DFT results

Calculations on I6 Rh1 Tl1 Zn1 (space group P312) (lattice fixed to that of TlCdRhI6) with DFT (PBEsol) yield a lowest optical phonon at the zone centre (negative if imaginary) of 21.54 cm⁻¹.

Calculations on ordered CaAl0.75Ga0.25AsO (space group P1) with DFT (PBEsol) yield a lowest optical phonon at the zone centre (negative if imaginary) of 43.69 cm⁻¹, a mean electronic relative permittivity of 7.135 and a long-wavelength refractive index (mean over directions) of 2.671.

With DFT (r2SCAN), we obtain for Al4 Ir6 Ta1 V1 (space group I4/mmm) (+1.2% [001] uniaxial strain) a lowest optical phonon at the zone centre (negative if imaginary) of 86.09 cm⁻¹.

Calculations on B1 Pt2 (space group P6_3/mmc) (biaxially strained by +2.25% in the (0001) plane, cell otherwise fixed) with DFT (PBEsol) yield a lowest optical phonon at the zone centre (negative if imaginary) of 17.24 cm⁻¹.

Calculations on Ag1 Al5 Y3 (space group P-62m) with DFT (PBEsol) yield a lowest optical phonon at the zone centre (negative if imaginary) of 106.2 cm⁻¹, a resistivity from phonons at 300 K (in the basal plane) of 35.35 μΩ cm, a resistivity from phonons at 300 K (along c) of 37.79 μΩ cm, an electron-phonon coupling constant λ of 0.285 and an electrons' mean free path at 300 K of 7.212 nm.

Calculations on CaGeAs2 (space group I-42d) with DFT (PBEsol) yield a lowest optical phonon at the zone centre (negative if imaginary) of 46.66 cm⁻¹.

With HISS, we obtain for CrB-type VB (space group Cmcm) a lowest optical phonon at the zone centre (negative if imaginary) of 256.1 cm⁻¹.

Calculations on Pt1 S2 Se2 Sn1 (space group P3m1) with r2SCAN+rVV10 yield a lowest optical phonon at the zone centre (negative if imaginary) of 16.91 cm⁻¹.